ScAl4Sb3P2 (P1) was studied in GW (G₀W₀@r2SCAN), where its computed electronic band gap equals 1.9 eV.
Na2GeMoN4 (I-4) (uniaxial [001] strain of -1.6%) was studied in BLYP, where its computed electronic band gap equals 1.8 eV.
Within TPSS, BaCa2S3 (Immm) is found to have a computed electronic band gap of 2.4 eV.
Within AM05, MgCd5Te6 (R3) is found to have a computed electronic band gap of 0.9 eV.
Within DD-r2SCANH, InAlN2 (Pmn21) (uniaxial [010] strain of -1.6%) is found to have a computed electronic band gap of 2.6 eV. Measurements on Al0.5In0.5N (alloy, wurtzite, P63mc) find an optical gap of 2.56 eV (film, sputtered on sapphire, degenerate n-type 10^20-10^21 cm-3, Burstein-Moss shifted).
CaPtSi2 (P63/mmc) (with the lattice vectors of CaNiSi2) was studied in hybrid DFT (HSE06), where its computed electronic band gap equals 0.0 eV.
Within hybrid DFT (HSE06), stannite-type silver zinc tin sulfide is found to have a computed electronic band gap of 1.4 eV.
Ag2AuTlTiSe4 (P-42m) (with the lattice vectors of Ag2AuTlTiS4) was studied in hybrid DFT (HSE06), where its computed electronic band gap equals 1.9 eV.
Within HISS, NbW2Mo (F-43m) is found to have a computed electronic band gap of 0.0 eV.
Within hybrid DFT (HSE06), MgCd4O5 (I-4) (uniaxial [001] strain of -2.25%) is found to have a computed electronic band gap of 1.6 eV.
Ti3MoGa2 (P4/mmm) was studied in HISS, where its computed electronic band gap equals 0.0 eV.
Cs2Se2O5 (P1) was studied in DFT (PBEsol), where its computed electronic band gap equals 3.8 eV.